DFT results

Task: estimate the optB88-vdW on rev-vdW-DF2 geometries result for an ordered monolayer of the thiol C6H5F9S (R-SH → RS* + H*, R = 1H,1H,2H,2H-perfluorohexyl, H* on a surface anion) on bare rutile TiO2(110) (remark: this kind of calculation missed its lab check; sensitive to the slab's thickness; at one density or more, protons moved, so the layer isn't quite the equation's product).
Answer: packing density with the lowest energy per molecule (out of 2.09, 2.61 and 3.49) 2.09 molecules/nm²

Task: estimate the rev-vdW-DF2 result for an ordered monolayer of the sulfonic acid C4H10O3S (R-SO3H → RSO3* + H*, R = butyl, H* on a surface anion) on bare α-Al2O3(1-102) (remark: this kind of calculation missed its lab check).
Answer: packing density with the lowest energy per molecule (out of 2.74 and 4.11) 4.11 molecules/nm²

Q: What does rev-vdW-DF2 give for an ordered monolayer of the alkene C14H28 (Si-H* + R-CH=CH2 → Si-CH2CH2R*, R = dodecyl) on H/Si(110) (1 ML, on-top sites) (remark: this kind of calculation missed its lab check)?
A: The packing density with the lowest energy per molecule (out of 3.19 and 4.79) is 4.79 molecules/nm².